First-principles data

[r²SCAN+DMFT at 600 K with no U on the anions] Ti4SiN3 (P63/mmc): weight of the conductivity under 0.5 eV by DMFT, as a share of the bands' = 97 %, daylight transmittance of a metal's 10 nm film by DMFT = 30 %, solar absorptance of a flat surface by DMFT = 36 %, absorption coefficient at 5000 nm by DMFT = 39.7 per μm, reflectance at 5000 nm by DMFT = 92 %, paramagnet's gap in DMFT's optics = 0.0 eV